Simulation summary

near-interfacial Sn-on-In defect (H added) in Al2O3 (amorphous) on In2O3(001) (bixbyite), 0.9 Å into the bixbyite In2O3 from interface 1 | TASK (remark: one site in one model; shallow levels aren't counted) | equilibrium charge state at any Fermi energy within the band gap of bixbyite-phase In2O3: 2 e